{"compound": "cubic In-Pd-Cu compound InPd2Cu", "space_group": "No. 225", "method": "HSE06 hybrid DFT", "calculated E_g [eV]": 0.0}
{"compound": "tetragonal Ni-Cu compound NiCu2", "space_group": "No. 139", "system": "ε_[110] = -1.6%, uniaxial", "method": "MEAM (force field)", "lowest zone-centre optic mode frequency (negative when imaginary) [cm⁻¹]": 133.3}
{"compound": "hexagonal Zr3C2Si", "space_group": "No. 194", "method": "PET-MAD-S 1.6 (machine-learned potential)", "shear modulus (VRH average) [GPa]": 92.68, "aggregate Young's modulus Y (VRH) [GPa]": 233.7, "c11 [GPa]": 278.4, "c12 [GPa]": 112.5, "c13 [GPa]": 113.8, "c33 [GPa]": 231.8}
{"compound": "orthorhombic barium zirconium sulfide (BaZrS3)", "space_group": "No. 65", "method": "MACE-MPA-0 (machine-learned potential)", "remark": "without LO-TO splitting", "highest Γ-point phonon frequency [cm⁻¹]": 347}
{"compound": "monoclinic Sc6Sb2PS3", "space_group": "No. 12", "method": "PET-OMAD-S (machine-learned potential)", "incompressibility [GPa]": 85}
{"compound": "tetragonal GaSb2O4Br", "space_group": "No. 123", "system": "at the lattice parameters of InSb2O4Br", "method": "r2SCAN meta-GGA", "strong optical absorption onset E_onset at 10 μm⁻¹ [eV]": 3.009, "optical reflectivity at a wavelength of 589 nm [%]": 21.29, "refractive index n (λ = 589 nm)": 2.712, "imaginary refractive index (589 nm)": 0.050, "refractive index n (λ = 193 nm)": 1.455, "imaginary refractive index (193 nm)": 1.981}
{"compound": "In3AlAs4", "space_group": "P3m1", "system": "-0.75% biaxial strain in the (0001) plane", "method": "DFT-LDA", "remark": "doubtful: the gap is so narrow that the bands may be crossed or inverted", "calculated E_g [eV]": 0.1}
{"compound": "triclinic calcium zinc aluminum selenide (CaZn2Al2Se6)", "space_group": "No. 1", "method": "r2SCAN meta-GGA", "formation energy [eV atom⁻¹]": -1.1}